Nb3GaC in Cmcm, Hf substituting for Nb (14-fold site), 1 in 18 by optPBE-vdW (remark: doubtful: it includes the strain energy of another functional's geometry) -> energy of substitution -0.3 eV
chalcopyrite ZnSnN2 in I-42d, As substituting for N, 1 in 16 by PBEsol+D3 (remark: doubtful: it includes the strain energy of another functional's geometry) -> energy of substitution 1.9 eV
KDP-type H$_{6}$AsNO$_{4}$, S atom occupying a N lattice site (SN), 1 in 4 by AM05 (remark: doubtful: it includes the strain energy of another functional's geometry) -> energy of substitution 3.8 eV
InCaSrN in Cmcm, orthorhombic, Mg atom occupying a Ca lattice site (MgCa), 1 in 8 by r2SCAN -> energy of substitution 0.4 eV
C14 Cr$_{2}$Ti, Pt atom occupying a Cr lattice site (PtCr) (6-fold site), 1 in 24 by BEEF-vdW (remark: doubtful: it includes the strain energy of another functional's geometry) -> energy of substitution -1.1 eV
AlZn$_{2}$LiO$_{4}$ in I-42m, tetragonal, Pb atom occupying an Al lattice site (PbAl), 1 in 5 by SCAN+rVV10 (remark: doubtful: it includes the strain energy of another functional's geometry) -> energy of substitution 7.2 eV
In$_{2}$AgPo$_{3}$At in P1, triclinic, Zn atom occupying an In lattice site (ZnIn) (next to 4 Po), 1 in 8 by r2SCAN (remark: doubtful: it includes the strain energy of another functional's geometry) -> energy of substitution 0.6 eV
MgIn2GeN4 in I-42m, Zn substituting for Mg, 1 in 4 by r2SCAN -> energy of substitution 1.7 eV
VTi$_{2}$O$_{5}$ in C2/c, monoclinic, Pb atom occupying a Ti lattice site (Pb$_{\mathrm{Ti}}$), 1 in 8 by PBEsol (remark: doubtful: it relaxed to a cell whose proportions differ from the given one's by over 8%) -> energy of substitution 5.5 eV
TaHf$_{2}$SSe$_{5}$, Nb atom occupying a Ta lattice site (NbTa) in a sheet, 1 in 5 by PET-OMat-S (machine-learned potential) (remark: doubtful: the cells may differ in a second way, such as a distortion that only some of them made, so their differences needn't come from the stated change) -> energy of substitution -0.1 eV
AuPd$_{2}$Si$_{4}$ in R-3m, rhombohedral, Al atom occupying a Si lattice site (AlSi) (7-fold site), 1 in 28 by MACE-MPA-0 (machine-learned potential) -> energy of substitution -1.1 eV
Pt$_{2}$MoSi$_{3}$ in Pmc2$_{1}$, orthorhombic, Ag atom occupying a Pt lattice site (AgPt) (10-fold site), 1 in 8 by HSE06 -> energy of substitution 2.6 eV